First-principles data

Fe2Pd6V in Fmmm, no. 69
functional: r²SCAN
net moment: 0.63 μB per atom